Simulation summary

Au<sub>2</sub>Br<sub>3</sub> (R-3c, rhombohedral) by HSEsol → calculated energy band gap 0.00 eV
ordered CdSnS<sub>1.5</sub>Te<sub>0.5</sub> (Pmmm, orthorhombic), under an applied pressure of 4 GPa by PBE → DOS within ~0.2 eV of E<sub>F</sub> 0.198 states/eV per atom
ordered GeSb<sub>2</sub>Se<sub>0.5</sub>Te<sub>3.5</sub> (Cm, monoclinic), -0.8% [010] uniaxial strain by r2SCAN+rVV10 → lattice constant a 28.03 Å, cell parameter along the b axis 4.181 Å, unit cell dimension c 7.304 Å, ρ<sub>calc</sub> 6.252 g/cm³, mean NN distance 2.939 Å, minimum first-shell distance around Te 2.801 Å
Nb<sub>3</sub>AsP<sub>2</sub> (Cm, monoclinic), 50% unlike-species pairs, Cm ordering by PET-OMAD-S (machine-learned potential) → energy difference ΔE with respect to the Cm arrangement having 42% dissimilar-atom pairs -2.185 meV/atom
Co<sub>2</sub>NiSi<sub>6</sub> (P-3m1, trigonal) by optB88-vdW → DOS within ~0.2 eV of E<sub>F</sub> 0.249 states/eV per atom
AlB<sub>5</sub>N<sub>6</sub> (Cm, monoclinic), under an applied pressure of 16 GPa by LDA → longest N bond length in the first coordination shell 1.793 Å, volume change -4.141 %
ordered PbHf<sub>0.5</sub>Ti<sub>0.5</sub>O<sub>3</sub> (R3m, rhombohedral) by rev-vdW-DF2 (remark: doubtful: it includes the strain energy of another functional's geometry) → heat of formation -2.64 eV/atom
Fe3Co2Ni7 (Pmm2), +3.6% biaxial strain in the (001) plane by PBEsol → lattice constant a 3.604 Å, cell parameter along the b axis 3.617 Å, unit cell dimension c 10.01 Å, ρ<sub>calc</sub> 8.858 g/cm³, mean NN distance 2.447 Å, minimum first-shell distance around Fe 2.433 Å
ordered Si<sub>0.5</sub>Ge<sub>0.5</sub> (Imm2, orthorhombic) by LDA → V/N 20.6 Å^3/atom
Ba<sub>3</sub>ZrTi<sub>2</sub>O<sub>9</sub> (Pmm2, orthorhombic), under an applied pressure of 4 GPa by r2SCAN → lattice constant a 4.050 Å, cell parameter along the b axis 12.03 Å, unit cell dimension c 4.105 Å, ρ<sub>calc</sub> 6.171 g/cm³, mean NN distance 2.117 Å, minimum first-shell distance around Zr 2.025 Å
tungsten pentoxide (Cmmm, orthorhombic) by rev-vdW-DF2 → ρ<sub>calc</sub> 8.148 g/cm³, mean NN distance 1.916 Å, lattice constant a 3.957 Å, cell parameter along the b axis 12.10 Å, unit cell dimension c 3.810 Å, W-site bond length averaged over the 5 nearest neighbours 1.931 Å
HfRhGe (P-62m, hexagonal), under an applied pressure of 4 GPa by r2SCAN → DOS within ~0.2 eV of E<sub>F</sub> 0.566 states/eV per atom